Simulation summary

[Sn(H3SiO4)(OH)4(H2O)]- in aqueous media, octahedral, singlet, ligand bound by 1 O, protonated at O ×3; ligand, in any protonation state: silicate by ωB97M-V/SMD//B3LYP-D4 with no outer waters → IAO charge on Sn 1.94 e, IAO charge on the H3SiO4 ligand -0.81 e, IAO-derived charge of the aquo ligand 0.16 e, average IAO charge per hydroxide ligand -0.57 e, max q_IAO(H) 0.434 e